First-principles data

GGA-PBEsol run on cubic perovskite CsHgF3 (Pm-3m) finished: ν_VRH = 0.359, polycrystalline longitudinal elastic wave velocity vl = 3.455 km/s, transverse acoustic velocity vT in polycrystalline form = 1.618 km/s, elastic Debye temperature θD = 202.4 K
PET-OMAD-S (machine-learned potential) run on monoclinic ZrTaVSi6 (P2, monoclinic) finished: polycrystalline shear modulus in the Voigt-Reuss-Hill approximation = 110.0 GPa, E_VRH = 267.2 GPa, ν_VRH = 0.215, polycrystalline longitudinal elastic wave velocity vl = 6.918 km/s, transverse acoustic velocity vT in polycrystalline form = 4.170 km/s, elastic Debye temperature θD = 565.1 K
AM05 run on tetragonal In2GaBAs4 (I-4, tetragonal), -2% equibiaxial strain in (100) finished: harmonic mean of the directional hole effective masses = 0.104 m_e
HSE run on SiGe (Imm2), +1% biaxial strain in the (010) plane finished: theoretical min. direct gap = 1.052 eV